Calculated properties

At the TASK level, oxygen vacancy with incorporated sulfur near the interface between amorphous SiO₂ and the amorphous InGaZnO₄ beneath it (0.8 Å from interface 1 on the amorphous InGaZnO₄ side) (remark: one site in one model; a metastable level in HSE06; the glass itself may hold the carrier; includes a wider rearrangement of the stack; an unsure charge correction; the same calculation in HSE06 missed its lab check) shows an ε(+4/+3) − E_VBM, a-InGaZnO₄ of 0.87 eV.